DFT results

compound, symmetry, system, theory, remark, result
alpha-MoSi2, "I4/mmm, #139", +2% equibiaxial strain in (110), optB86b-vdW, -, density of states within about 0.2 eV of the Fermi level 0.097 states/eV per atom
Sr2HfTaO6, P4/mmm, -, GGA-PBEsol, -, density of states within about 0.2 eV of the Fermi level 0.203 states/eV per atom
Si3GeGa2, "F222, #22", at the lattice parameters of Si3GeTa2, GGA-PBE, -, density of states within about 0.2 eV of the Fermi level 0.446 states/eV per atom
Ru2Ni, P4/nmm, -2% biaxial strain in the (100) plane, GGA-PBEsol, -, "density of states within about 0.2 eV of the Fermi level 1.238 states/eV per atom; energy relative to the unstrained cell 19.38 meV/atom; mean in-plane stress, positive in tension -12.38 GPa"
CrNbO4, "I-4m2, #119", -, TPSS, doubtful, density of states within about 0.2 eV of the Fermi level 0.068 states/eV per atom; spin polarisation near the Fermi level 61.02 %
δ-AuSn, P63/mmc, -1.5% biaxial strain in the (11-20) plane, GGA-PBE, -, density of states within about 0.2 eV of the Fermi level 0.328 states/eV per atom; mean Fermi velocity 11.37 10⁵ m/s
VTiSi2, Pmmm, -, GGA-PBEsol, -, density of states within about 0.2 eV of the Fermi level 0.698 states/eV per atom; mean Fermi velocity 3.607 10⁵ m/s
CaZrPd4P4, "C2/m, #12", -1% equibiaxial strain in (100), r²SCAN, -, "density of states within about 0.2 eV of the Fermi level 0.311 states/eV per atom; energy relative to the unstrained cell 1.384 meV/atom; mean in-plane stress, positive in tension -1.313 GPa"
RuSi2, "I4/mmm, #139", -, AM05, -, density of states within about 0.2 eV of the Fermi level 0.628 states/eV per atom; mean Fermi velocity 4.827 10⁵ m/s
WReS2Te2, "P-6m2, #187", -, TPSS, -, density of states within about 0.2 eV of the Fermi level 0.375 states/eV per atom
NbW2S6, -, "sheet, -1% biaxial strain in its plane", GGA-PBEsol, -, "density of states within about 0.2 eV of the Fermi level 0.401 states/eV per atom; energy relative to the unstrained cell 3.421 meV/atom; mean in-plane stress, positive in tension -1.706 N/m"
C15 CaIr2, "Fd-3m, #227", -, WC, -, density of states within about 0.2 eV of the Fermi level 0.955 states/eV per atom
Ag, "Im-3m, #229", -, WC, -, density of states within about 0.2 eV of the Fermi level 0.290 states/eV per atom; mean Fermi velocity 13.59 10⁵ m/s
AuCuSb, "P4/nmm, #129", -, GGA-PBE, -, density of states within about 0.2 eV of the Fermi level 0.318 states/eV per atom
AgAuCuBi, P3m1, -, AM05, -, density of states within about 0.2 eV of the Fermi level 0.362 states/eV per atom
CuAlTe2, "R-3m, #166", -, WC, -, density of states within about 0.2 eV of the Fermi level 0.472 states/eV per atom; mean Fermi velocity 5.593 10⁵ m/s